[DFT-r2SCAN] low-density a-InGaZnO₄ (ρ = 4.75 g/cm³), Ga atom (bonded to 4 O; 2.79 Å from the defect) at an O vacancy holding one H (charge +1; as H on metal; the missing O was bonded to 1 In and 2 Ga; nearest metals In at 2.0 Å, Ga at 2.7 Å, Ga at 2.9 Å, Zn at 3.2 Å and Zn at 3.3 Å) (remark: not checked against measurements; a learned potential made the glass; includes a lasting rearrangement of the glass; without the cell's charged background, about 0.2 eV higher per unit of positive charge; with the core hole its sign may differ): initial-state Ga 1s binding-energy shift (relative to its element's mean in the defect-free film) = 0.22 eV, initial-state Ga 1s binding-energy shift (relative to the same atom without the defect) = 0.09 eV
[transition-state theory on rev-vdW-DF2//r²SCAN+rVV10] clean Cu(111) surface, bis(cyclopentadienyl)ruthenium adsorbed on a full inhibitor layer of 3-hexyne (bound by hexyne → C6H9* + ½ H2; 2.7 per nm²), at a gas pressure of 10 Pa, in a 1.48 nm² simulation cell (remark: not checked against measurements; with estimated vibrations): log10 of the equilibrium fractional coverage by the intact molecule, ignoring reactions (250 °C) = -8.3